DFT results

Crystal & Symmetry & System & Method & Remark & Result \\
\hline
In2BNP2 & P3m1 & neutral In-on-P antisite (4-fold site), 24-atom cell & DFT (PBEsol) & - & average outward displacement of the defect's nearest neighbors 0.168 Å; displacement d$_{max}$ of the most displaced host atom 1.300 Å \\
Y$_{2}$Sc$_{3}$InN$_{6}$ & Pmmm, no. 47 & magnesium-for-indium substitution, 1/4 substitution & DFT (r2SCAN) & - & lattice constant a 3.296 Å; lattice constant b 4.649 Å; unit-cell parameter c 9.929 Å; average of the 6 shortest interatomic distances from the doping site 2.396 Å; change in cell volume per atom -0.440 % \\
CaMgGe (001) & Pnma, no. 62 & 8.3 Å slab & DFT (LDA) & doubtful: it includes the strain energy of another functional's geometry & surface energy 0.9 J m⁻² \\
HfZr2S6 & R-3 & Nb substituting for Hf, 1 in 4 & DFT (LDA) & - & calculated width of the largest electronic gap close to E$_{F}$ 0.538 eV; calculated energy gap between occupied and unoccupied states 0.000 eV \\